DFT results

Within r2SCAN, Li$_2$NaPb (space group Fm$\bar{3}$m) is found to have a volume of 21 Å³/atom.

CsCu$_2$Sb (space group Fd$\bar{3}$m) was studied in HSEsol, where its volume equals 43 Å³/atom.

Within r²SCAN+rVV10, Br$_4$F$_2$Tl$_2$V (space group I4/mmm) is found to have a volume of 26 Å³/atom.

Within r2SCAN, Be$_3$Pd (space group P6$_3$/mmc) is found to have a volume of 10 Å³/atom.